YSc4InN6 (space group Cm, #8); r2SCAN meta-GGA; lattice constant a 10.28 Å; lattice parameter b 4.613 Å; length of lattice vector c 6.527 Å; calculated density 5.289 g/cm^3; average nearest-neighbour interatomic distance 2.231 Å; cell angle beta (conventional cell) 108.5 degrees